First-principles data

Compound	System	Functional	Remark	Quadrupole coupling C_Q of ¹⁷O [MHz]
amorphous InGaZnO4 cooled from the melt at 270 K/ps	O atom (bonded to 3 In; 2.84 Å from the defect) at interstitial H (charge -1; as H on metal; nearest metals In at 1.8 Å, In at 1.9 Å, In at 2.6 Å, Zn at 3.2 Å and In at 3.6 Å)	LAK on r2SCAN geometries	such values missed their lab check; a learned potential made the glass; usually not the lowest form at this charge	3.92